Computed values

The (331) surface of LiMgPd2 in Fm-3m was studied in DFT (r2SCAN), where its vacuum work function equals 3.76 eV.

Within DFT (PBEsol), the (132) surface of NdMg5Ni in Cmcm (no spin) is found to have a vacuum work function of 3.44 eV.

The (010) facet of Ni9SnSr2 in Cmmm was studied in DFT (r2SCAN), where its vacuum work function equals 2.87 eV.

Within r²SCAN+rVV10, the (311) facet of Ga2OSc6 in Fm-3m is found to have a vacuum work function of 3.48 eV.